Simulation summary

Sn in place of one Mo atom 4.1 Å below the Si-terminated Mo3Si(110) surface
functional: rev-vdW-DF2
h_Sn above the clean-surface top atomic plane: -4.04 Å
displacement Δr of Sn from its nominal lattice site: 0.07 Å
shortest Sn–Mo distance: 2.55 Å
shortest Sn–Si distance: 2.80 Å
net charge on tin (Bader partitioning): 0.12 e
maximal displacement magnitude among host atoms: 0.15 Å